Computed values

Within r2SCAN, Ir2FeGa [I4/mmm, tetragonal] is found to have a mean Bader basin volume (Ir) of 17.9 Å³, a mean Bader basin volume (Fe) of 9.2 Å³ and a mean Bader basin volume (Ga) of 9.9 Å³.
LaAlSi2 [P-3m1, trigonal] was studied in r2SCAN, where its colour CIELAB (L*) equals 72, its colour CIELAB (a*) equals 5, its colour CIELAB (b*) equals -3 and its colour CIELAB (C*) equals 6.